compound; space group; system; method; migration energy of interstitial H along the most favorable pathway (charge state q = 0) [eV]
ZnBe3O4; I-42m; ion: H, by: interstitial, charge: 0, directions: 1; r²SCAN (on a learned potential's structures, which DFT didn't relax again where its forces were small, with any size correction from that potential's own relaxations); 0.34